[DFT-PBEsol] In2AlP3 (space group Cm), (010) facet, 6.1 Å thick film: electron affinity = 4.95 eV
[DFT-HSE06] YFBr2, neutral point defect V_{Y} in a sheet, 36-atom supercell, elemental reference states: formation energy = 12.90 eV
[DFT-HSE06] enargite-type Cu3SbS4, point defect Ge_{Sb}, site fraction 1/4: density of states within about 0.4 eV of the Fermi level = 0.214 states/eV per atom
[DFT-r2SCAN] MgPbSnS3 (space group P3m1), Al substituting for Sn (site 1 of 2), 1 in 8: substitution energy = -0.85 eV
[vdW-DF-cx] Ca3PdAg2 (space group P4/mmm), point defect Au_{Pd}, site fraction 1/4 (remark: doubtful: it includes the strain energy of another functional's geometry): substitution energy = -0.20 eV
[DFT-HSE06] Pb5Se3Te2 (space group Immm), (010) facet, 9.4 Å thick film: calculated smallest direct gap = 1.069 eV
[DFT-HSE06] Sc2GeTe (space group R-3m), point defect Sb_{Te}, site fraction 1/7: substitution energy = 1.20 eV
[r2SCAN+rVV10] GeTe (space group P3m1), sheet, 3 layers: cleavage energy = 0.34 J/m2